Simulation summary

Calculations on NbRuSi2 (space group Pnma, No. 62) with PBEsol, harmonic yield a lowest optical phonon at Γ (negative if imaginary) by PBEsol of 81 cm⁻¹, a highest phonon at Γ without the LO shift by PBEsol of 480 cm⁻¹, a lowest phonon among the waves that double the cell (negative if imaginary) by PBEsol of 62 cm⁻¹, a most imaginary phonon (negative, or 0 if there is none) by PBEsol of 0 cm⁻¹, a top of the phonon spectrum by PBEsol of 484 cm⁻¹ and a mean phonon frequency by PBEsol of 251 cm⁻¹.